Computed values

TiSn2S4Se2 (space group P-3m1), -0.8% biaxial strain in the (0001) plane by PET-MAD-S 1.6+D3(BJ) (machine-learned potential) => strain energy 1.421 meV atom⁻¹, half-trace of the in-plane stress tensor (compression negative) -1.270 GPa
PtH4 (space group #109), -2% equibiaxial strain in (001) by PET-OMAD-S (machine-learned potential) => strain energy 1.640 meV atom⁻¹, half-trace of the in-plane stress tensor (compression negative) -1.664 GPa
zirconium disulfide, two-dimensional structure, +3% in-plane biaxial strain by PBE => strain energy 21.65 meV atom⁻¹, mean normal membrane stress (tension positive) 3.158 N/m
In5P4As (space group #44), uniaxial strain ∥ [010]: +1.5% by SevenNet-l3i5 (machine-learned potential) => strain energy 1.563 meV atom⁻¹, uniaxial stress (tension positive) 1.229 GPa
HfTiRu2O8 (space group #10), uniaxial strain ∥ [100]: -1.2% by PBEsol => strain energy 0.618 meV atom⁻¹, uniaxial stress (tension positive) -1.319 GPa
CsAuSe (space group #63), +2.25% biaxial strain parallel to (001), zero out-of-plane strain by MACE-MPA-0 (machine-learned potential) => strain energy 2.097 meV atom⁻¹, half-trace of the in-plane stress tensor (compression negative) 0.359 GPa
alpha-cristobalite GeO2 (space group P41212), +1% biaxial strain in the (001) plane by MACE-MPA-0 (machine-learned potential) => strain energy 0.480 meV atom⁻¹, half-trace of the in-plane stress tensor (compression negative) 0.478 GPa
ScInGa2O6 (space group #146), -1% equibiaxial strain in (0001) by LDA => strain energy 2.947 meV atom⁻¹, half-trace of the in-plane stress tensor (compression negative) -4.225 GPa